Calculated properties

[PBEsol] tetragonal Ba2MgO2I2 in I4/mmm, #139: E_f = -2.37 eV per atom
[r²SCAN+SOC] Mg4ZnCu3 in P4/mmm: E_f = -0.06 eV per atom
[r²SCAN-L] orthorhombic HfNb2AlC4 in Pmmm, #47 (remark: doubtful: it includes the strain energy of another functional's geometry): E_f = -0.53 eV per atom
[r²SCAN] monoclinic ordered HfTe0.25Se0.75 in C2, #5: E_f = -1.12 eV per atom
[RPA@r²SCAN] tetragonal ordered Sn0.5Ge0.5O2 in I-4m2, #119: E_f = -1.76 eV per atom
[LDA] monoclinic Au2AgCuIn2 in C2, #5 (remark: doubtful: it includes the strain energy of another functional's geometry): E_f = -0.09 eV per atom
[PBEsol] Sr2AlNbO6 in P4/mmm: E_f = -3.05 eV per atom
[rev-vdW-DF2] rhombohedral Sr2PtAl in R3m, #160 (remark: doubtful: it includes the strain energy of another functional's geometry): E_f = -0.65 eV per atom
[PBEsol] Ca3Zn5S7Se in P3m1: E_f = -1.13 eV per atom
[PBEsol] orthorhombic Pd2Cd5Au in Cmmm, #65: E_f = -0.26 eV per atom
[r²SCAN+D3(BJ)-ATM] rhombohedral Ti3NbCu2Al6 in R3m, #160: E_f = -0.44 eV per atom
[HSE06+D3(BJ)] monoclinic ZrTiVS6 in Cm, #8: E_f = -1.49 eV per atom